According to PET-OMat-S (machine-learned potential), the hafnium zirconium nitride Hf5ZrN6 [P-6m2] has an E_f of -1.77 eV/atom.